First-principles data

wz-AlN with a cation-site Sc concentration of 8.33%, (0001) film at +1% biaxial strain, one quasi-random Al44Sc4N48 cell, single domain by DFT (PBEsol) (remark: not checked against measurements) => elastic constant C11 338 GPa, elastic constant C12 128 GPa, elastic constant C13 115 GPa, elastic constant C33 275 GPa, elastic constant C44 111 GPa
wz-Zn0.67Mg0.33O with a cation-site Be concentration of 16.7%, stress-free, one quasi-random Zn24Mg16Be8O48 cell, single domain by r2SCAN+rVV10 (remark: not checked against measurements) => elastic constant C11 225 GPa, elastic constant C12 123 GPa, elastic constant C13 111 GPa, elastic constant C33 211 GPa, elastic constant C44 52 GPa
wz-Zn0.67Mg0.33O with 2.08% of the O sites vacant and no compensating defects, stress-free, one quasi-random Zn32Mg16O47 cell, single domain by DFT-LDA (remark: not checked against measurements) => elastic constant C11 206 GPa, elastic constant C12 120 GPa, elastic constant C13 109 GPa, elastic constant C33 200 GPa, elastic constant C44 42 GPa
wz-GaN with a cation-site Sc concentration of 33.3%, stress-free, one quasi-random Ga32Sc16N48 cell, single domain by hybrid DFT (HSE06) (remark: not checked against measurements) => elastic constant C11 292 GPa, elastic constant C12 139 GPa, elastic constant C13 122 GPa, elastic constant C33 239 GPa, elastic constant C44 81 GPa
polar orthorhombic HfO2 (space group 29) with cation-site Al at 12.5% and compensating O vacancies on 3.12% of the O sublattice, (111) film at 0% biaxial strain, one quasi-random Hf28Al4O62 cell, single domain, axis 1 the long one and 3 along the polarization as counted from fluorite by r2SCAN+rVV10 (remark: not checked against measurements; a more distorted form of the stress-free polar phase is lower) => elastic constant C11 269 GPa, elastic constant C22 368 GPa, elastic constant C33 350 GPa, elastic constant C23 117 GPa, elastic constant C13 63 GPa, elastic constant C12 107 GPa
calcium- and hafnium-codoped wurtzite GaN, with 8.33% and 8.33% of cation sites occupied, respectively, (0001) film at -2% biaxial strain, one quasi-random Ga40Ca4Hf4N48 cell, single domain by r2SCAN+rVV10 (remark: not checked against measurements) => elastic constant C11 322 GPa, elastic constant C12 156 GPa, elastic constant C13 118 GPa, elastic constant C33 338 GPa, elastic constant C44 72 GPa
wz-AlN with a cation-site Lu concentration of 16.7%, (0001) film at -2% biaxial strain, one quasi-random Al40Lu8N48 cell, single domain by DFT (PBEsol) (remark: not checked against measurements) => elastic constant C11 336 GPa, elastic constant C12 156 GPa, elastic constant C13 125 GPa, elastic constant C33 314 GPa, elastic constant C44 83 GPa
polar orthorhombic (Pca21) ZrO2 with Sb on 12.5% of the cation sites and compensating vacancies on 3.12% of the O sites, stress-free, one quasi-random Zr28Sb4O62 cell, single domain, axis 1 the long one and 3 along the polarization as counted from fluorite by r2SCAN+rVV10 (remark: not checked against measurements) => elastic constant C11 277 GPa, elastic constant C22 310 GPa, elastic constant C33 310 GPa, elastic constant C23 105 GPa, elastic constant C13 84 GPa, elastic constant C12 114 GPa
wurtzite Al0.67Sc0.33N with La on 16.7% of the cation sites, (0001) film at +2% biaxial strain, one quasi-random Al24Sc16La8N48 cell, single domain by r2SCAN+rVV10 (remark: not checked against measurements) => elastic constant C11 201 GPa, elastic constant C12 117 GPa, elastic constant C13 111 GPa, elastic constant C33 178 GPa, elastic constant C44 81 GPa
wurtzite GaN with Ca on 25% of the cation sites and Ta on 12.5% of the cation sites, stress-free, one quasi-random Ga30Ca12Ta6N48 cell, single domain by DFT (r2SCAN) (remark: not checked against measurements) => elastic constant C11 210 GPa, elastic constant C12 99 GPa, elastic constant C13 87 GPa, elastic constant C33 152 GPa, elastic constant C44 44 GPa
polar orthorhombic Hf0.5Zr0.5O2 (space group 29) with cation-site Gd at 6.25% and compensating O vacancies on 1.56% of the O sublattice, (001) film at 0% biaxial strain, one quasi-random Hf15Zr15Gd2O63 cell, single domain, axis 1 the long one and 3 along the polarization as counted from fluorite by r2SCAN+rVV10 (remark: not checked against measurements) => elastic constant C11 371 GPa, elastic constant C22 380 GPa, elastic constant C33 374 GPa, elastic constant C23 125 GPa, elastic constant C13 115 GPa, elastic constant C12 148 GPa
magnesium- and silicon-codoped wurtzite GaN, with 12.5% and 12.5% of cation sites occupied, respectively, stress-free, one quasi-random Ga36Mg6Si6N48 cell, single domain by DFT-LDA (remark: not checked against measurements) => elastic constant C11 346 GPa, elastic constant C12 133 GPa, elastic constant C13 101 GPa, elastic constant C33 372 GPa, elastic constant C44 93 GPa
Zn0.67Mg0.33O (wurtzite), In content 8.33% of cation sites, compensating cation vacancies 4.17% of cation sites, stress-free, one quasi-random Zn26Mg16In4O48 cell, single domain by hybrid DFT (HSE06) (remark: not checked against measurements) => elastic constant C11 193 GPa, elastic constant C12 112 GPa, elastic constant C13 90 GPa, elastic constant C33 108 GPa, elastic constant C44 48 GPa
wurtzite GaN with Zn on 16.7% of the cation sites and Ta on 8.33% of the cation sites, stress-free, one quasi-random Ga36Zn8Ta4N48 cell, single domain by r2SCAN+rVV10 (remark: not checked against measurements) => elastic constant C11 320 GPa, elastic constant C12 134 GPa, elastic constant C13 105 GPa, elastic constant C33 342 GPa, elastic constant C44 82 GPa
hexagonal wurtzite Zn0.67Mg0.33O having Li on 4.17% of its cation sites and compensating vacancies on 2.08% of its O sites, stress-free, one quasi-random Zn30Mg16Li2O47 cell, single domain by DFT-LDA (remark: not checked against measurements) => elastic constant C11 197 GPa, elastic constant C12 118 GPa, elastic constant C13 105 GPa, elastic constant C33 183 GPa, elastic constant C44 40 GPa
Ti-alloyed polar Pca2₁ HfO2 with Ti on 6.25% of cation sites, (001) film at 0% biaxial strain, one quasi-random Hf30Ti2O64 cell, single domain, axis 1 the long one and 3 along the polarization as counted from fluorite by r2SCAN+rVV10 (remark: not checked against measurements) => elastic constant C11 377 GPa, elastic constant C22 409 GPa, elastic constant C33 401 GPa, elastic constant C23 127 GPa, elastic constant C13 102 GPa, elastic constant C12 140 GPa
wz-Al0.75Sc0.25N with a cation-site Ga concentration of 16.7%, (0001) film at +1% biaxial strain, one quasi-random Al28Sc12Ga8N48 cell, single domain by DFT (PBEsol) (remark: not checked against measurements) => elastic constant C11 296 GPa, elastic constant C12 135 GPa, elastic constant C13 122 GPa, elastic constant C33 215 GPa, elastic constant C44 98 GPa
polar orthorhombic HfO2 (space group 29) with cation-site Nd at 6.25% and compensating O vacancies on 1.56% of the O sublattice, (111) film at -2% biaxial strain, one quasi-random Hf30Nd2O63 cell, single domain, axis 1 the long one and 3 along the polarization as counted from fluorite by DFT (PBEsol) (remark: not checked against measurements) => elastic constant C11 395 GPa, elastic constant C22 390 GPa, elastic constant C33 386 GPa, elastic constant C23 138 GPa, elastic constant C13 136 GPa, elastic constant C12 166 GPa
wurtzite AlN with Ca on 12.5% of the cation sites and Sn on 12.5% of the cation sites, stress-free, one quasi-random Al36Ca6Sn6N48 cell, single domain by DFT-LDA (remark: not checked against measurements) => elastic constant C11 304 GPa, elastic constant C12 131 GPa, elastic constant C13 111 GPa, elastic constant C33 278 GPa, elastic constant C44 87 GPa
polar orthorhombic (Pca21) ZrO2 with Y on 3.12% of the cation sites and F on 1.56% of the anion sites, stress-free, one quasi-random Zr31YO63F cell, single domain, axis 1 the long one and 3 along the polarization as counted from fluorite by r2SCAN+rVV10 (remark: not checked against measurements) => elastic constant C11 371 GPa, elastic constant C22 383 GPa, elastic constant C33 371 GPa, elastic constant C23 126 GPa, elastic constant C13 110 GPa, elastic constant C12 146 GPa
polar orthorhombic (Pca2_1) ZrO2, Gd on 3.12% of cation sites, Sc on 3.12% of cation sites, compensating O vacancies on 1.56% of O sites, stress-free, one quasi-random Zr30GdScO63 cell, single domain, axis 1 the long one and 3 along the polarization as counted from fluorite by hybrid DFT (HSE06) (remark: not checked against measurements) => elastic constant C11 336 GPa, elastic constant C22 389 GPa, elastic constant C33 389 GPa, elastic constant C23 130 GPa, elastic constant C13 102 GPa, elastic constant C12 133 GPa
wz-GaN with a cation-site Gd concentration of 16.7%, stress-free, one quasi-random Ga40Gd8N48 cell, single domain by DFT (PBEsol) (remark: not checked against measurements) => elastic constant C11 269 GPa, elastic constant C12 125 GPa, elastic constant C13 108 GPa, elastic constant C33 271 GPa, elastic constant C44 70 GPa
wurtzite AlN with Yb on 25% of the cation sites, stress-free, one quasi-random Al36Yb12N48 cell, single domain by hybrid DFT (HSE06) (remark: not checked against measurements) => elastic constant C11 301 GPa, elastic constant C12 137 GPa, elastic constant C13 123 GPa, elastic constant C33 258 GPa, elastic constant C44 95 GPa
anion-substituted wurtzite Al0.75Sc0.25N with 4.17 C and 4.17 O atoms per 100 anion sites, stress-free, one quasi-random Al36Sc12C2N44O2 cell, single domain by DFT (PBEsol) (remark: not checked against measurements) => elastic constant C11 311 GPa, elastic constant C12 153 GPa, elastic constant C13 125 GPa, elastic constant C33 210 GPa, elastic constant C44 102 GPa
polar orthorhombic Hf0.5Zr0.5O2 (space group 29) with cation-site Fe at 12.5% and compensating O vacancies on 3.12% of the O sublattice, stress-free, one quasi-random Hf14Zr14Fe4O62 cell, single domain, axis 1 the long one and 3 along the polarization as counted from fluorite by r2SCAN+rVV10 (remark: not checked against measurements) => elastic constant C11 309 GPa, elastic constant C22 357 GPa, elastic constant C33 356 GPa, elastic constant C23 118 GPa, elastic constant C13 85 GPa, elastic constant C12 118 GPa
polar orthorhombic ZrO2 (space group 29) with cation-site Lu at 6.25% and compensating O vacancies on 1.56% of the O sublattice, (111) film at +2% biaxial strain, one quasi-random Zr30Lu2O63 cell, single domain, axis 1 the long one and 3 along the polarization as counted from fluorite by DFT (r2SCAN) (remark: not checked against measurements) => elastic constant C11 259 GPa, elastic constant C22 357 GPa, elastic constant C33 363 GPa, elastic constant C23 110 GPa, elastic constant C13 69 GPa, elastic constant C12 91 GPa
Sn-alloyed polar Pca2₁ HfO2 with Sn on 6.25% of cation sites, (111) film at -2% biaxial strain, one quasi-random Hf30Sn2O64 cell, single domain, axis 1 the long one and 3 along the polarization as counted from fluorite by DFT (PBEsol) (remark: not checked against measurements) => elastic constant C11 428 GPa, elastic constant C22 410 GPa, elastic constant C33 390 GPa, elastic constant C23 140 GPa, elastic constant C13 135 GPa, elastic constant C12 179 GPa
B4 AlN with 4.17% As occupancy of the anion site, stress-free, Al48N46As2 cell, single domain by hybrid DFT (HSE06) (remark: not checked against measurements) => elastic constant C11 381 GPa, elastic constant C12 137 GPa, elastic constant C13 101 GPa, elastic constant C33 374 GPa, elastic constant C44 114 GPa
polar orthorhombic (Pca21) Hf0.5Zr0.5O2 with Gd on 6.25% of the cation sites and compensating vacancies on 1.56% of the O sites, stress-free, one quasi-random Hf15Zr15Gd2O63 cell, single domain, axis 1 the long one and 3 along the polarization as counted from fluorite by hybrid DFT (HSE06) (remark: not checked against measurements) => elastic constant C11 344 GPa, elastic constant C22 390 GPa, elastic constant C33 388 GPa, elastic constant C23 127 GPa, elastic constant C13 103 GPa, elastic constant C12 135 GPa
Ti-alloyed polar Pca2₁ Hf0.5Zr0.5O2 with Ti on 6.25% of cation sites, (111) film at +2% biaxial strain, one quasi-random Hf15Zr15Ti2O64 cell, single domain, axis 1 the long one and 3 along the polarization as counted from fluorite by DFT-LDA (remark: not checked against measurements) => elastic constant C11 294 GPa, elastic constant C22 370 GPa, elastic constant C33 368 GPa, elastic constant C23 111 GPa, elastic constant C13 76 GPa, elastic constant C12 100 GPa
wurtzite GaN with Lu on 33.3% of the cation sites, (0001) film at 0% biaxial strain, one quasi-random Ga32Lu16N48 cell, single domain by DFT-LDA (remark: not checked against measurements) => elastic constant C11 264 GPa, elastic constant C12 138 GPa, elastic constant C13 126 GPa, elastic constant C33 226 GPa, elastic constant C44 69 GPa
polar orthorhombic HfO2 (space group 29) with cation-site In at 6.25% and compensating O vacancies on 1.56% of the O sublattice, (111) film at +2% biaxial strain, one quasi-random Hf30In2O63 cell, single domain, axis 1 the long one and 3 along the polarization as counted from fluorite by DFT-LDA (remark: not checked against measurements) => elastic constant C11 347 GPa, elastic constant C22 386 GPa, elastic constant C33 386 GPa, elastic constant C23 126 GPa, elastic constant C13 106 GPa, elastic constant C12 133 GPa